Computed values

compound; symmetry; method; ΔEf [eV atom⁻¹]
Ca2AuCu4As3; P-4m2; PET-OMAD-S (machine-learned potential); -0.5